DFT-r2SCAN gives normal spinel magnesium orthostannate a shear modulus (Hill average) of 74.34 GPa, a Young's modulus (Hill average) of 193.2 GPa, an elastic constant C11 of 217.8 GPa, an elastic constant C12 of 132.1 GPa, an elastic constant C44 of 107.5 GPa and a Poisson's ratio (Hill average) of 0.300.